P in Ag at 550 K | r2SCAN meta-GGA | free energy of grain boundary segregation: -0.432 eV | segregation energy at the most favorable site: -0.754 eV | volume change per solute atom: -1.356 Å³